Computed values

Calculations on Gd2AsN (P4/mmm) with PBEsol+SOC yield a magnetization M of 3.5 Bohr magnetons per atom.
With HLE17, we obtain for SrCaAgSb (F-43m) (remark: doubtful: the gap is so narrow that the bands may be inverted) a hole conductivity effective mass (directional harmonic mean) of 0.111 m₀.
With mTASK, we obtain for CuF3 (C2/m) a magnetization M of 0.5 Bohr magnetons per atom.
With DFT-HSE06, we obtain for cubic antiperovskite Mn3CuN (remark: not the ground state) a frequency of the lowest Γ-point optical mode (negative values denote imaginary frequencies) of 139.4 cm⁻¹.
With AM05, we obtain for Sr2AuSb (Fm-3m) a cell volume per atom of 30 A^3/atom.
With PET-OMAD-S (machine-learned potential), we obtain for HgZn3Se3Te (Pmm2) (remark: without LO-TO splitting) a highest phonon wavenumber at q = 0 (without LO–TO splitting) of 215 cm⁻¹.
With DFT-HSE06, we obtain for TiV2 (Cmmm) a DOS near EF (about ±0.2 eV) of 0.883 states/eV per atom.
Calculations on CdZn3Te4 (P-43m) with DFT-PBEsol yield a theoretical energy band gap of 1.0 eV.
With DFT-HSE06, we obtain for Mg2STe (R3m) a theoretical Eg^dir of 2.325 eV.
Calculations on V2AlC MAX phase with MACE-MPA-0 (machine-learned potential) yield a frequency of the lowest Γ-point optical mode (negative values denote imaginary frequencies) of 102.5 cm⁻¹.
Calculations on KRhSe2 (R3m) (+1.5% biaxial strain parallel to (0001)) with DFT-HSE06 yield a theoretical Eg^dir of 1.901 eV, an E_strain of 4.349 meV per atom and an average in-plane stress (tensile positive) of 2.007 GPa.
With DFT-HSE06, we obtain for Cs2NaAsBr5Cl (I4mm) an enthalpy of formation of -1.4 eV/atom.